Simulation summary

According to HSE06, an isolated sheet of HfSn₂S₆ (on the lattice of Sn2PtS6) has a theoretical Eg (direct) of 2.481 eV.
According to r2SCAN, PbO₂ [Fm3̄m, no. 225] has a theoretical band-gap energy of 0.00 eV. When PbO2 (β, P42/mnm) is measured, the optical gap is 1.7 eV.